Calculated properties

PBEsol predicts that ThCr2Si2-type SrCo2Si2 [I4/mmm] (-1% biaxial strain in the (001) plane) (remark: without LO-TO splitting) has a highest phonon wavenumber at q = 0 (without LO–TO splitting) of 408 1/cm.
HSE06 predicts that MgHfRuAu [F-43m] has a DOS near E_F (about ±0.2 eV) of 0.471 states/eV per atom, a mean Fermi velocity ⟨v_F⟩ of 6.466 10⁵ m/s, a C11 of 126.5 GPa, a C12 of 166.3 GPa and a C44 of 76.84 GPa.